DFT results

bare Ru(0001) slab, reaction [C4H9S]* + MoCl5 → Cl* + [C4H9S]MoCl4 at a full inhibitor layer of butanethiol (bound by BuSH → C4H9S* + ½ H2; 5.7 per nm²), 1.57 nm² cell; r2SCAN+rVV10; Bader net atomic charge of the reacting Ru at the saddle point: 0.12 e; Bader net atomic charge of the reacting S at the saddle point: -0.35 e; Bader net atomic charge of the reacting Mo at the saddle point: 1.61 e; Bader net atomic charge of the reacting Cl at the saddle point: -0.56 e